r2SCAN+rVV10 run on orthorhombic BeGa₂Se₄ (010) (Pmn2₁, No. 31) finished: ionization potential = 6.03 eV